Compound & Symmetry & Method & Resistivity at 300 K [μΩ cm] \\
\hline
AlZnIr2 & P4/mmm, #123 & DFT-r2SCAN & 2.9 \\